Computed values

DFT-PBEsol run on ScWO₄ (No. 65) finished: shear modulus (Hill average) = 88.59 GPa, Young's modulus (Hill average) = 233.6 GPa, Poisson's ratio (Hill average) = 0.318, longitudinal speed of sound in a polycrystal = 6.866 km/s, transverse speed of sound in a polycrystal = 3.545 km/s, elastic Debye temperature = 523.6 K
Stillinger-Weber (force field) run on Hg3S2Te (I-4m2) finished: shear modulus (Hill average) = 17.86 GPa, Young's modulus (Hill average) = 48.44 GPa, elastic constant C11 = 75.04 GPa, elastic constant C12 = 40.66 GPa, elastic constant C13 = 49.17 GPa, elastic constant C33 = 77.48 GPa
DFT-PBEsol run on KSrBiI₆ (No. 149) finished: shear modulus (Hill average) = 3.01 GPa, Young's modulus (Hill average) = 8.18 GPa, elastic constant C11 = 17.53 GPa, elastic constant C12 = 11.20 GPa, elastic constant C13 = 6.70 GPa
SevenNet-l3i5+D3(BJ) (machine-learned potential) run on InBN2 (P-4m2) finished: shear modulus (Hill average) = 98.63 GPa, Young's modulus (Hill average) = 255.0 GPa, elastic constant C11 = 417.6 GPa, elastic constant C12 = 34.42 GPa, elastic constant C13 = 147.0 GPa, elastic constant C33 = 359.2 GPa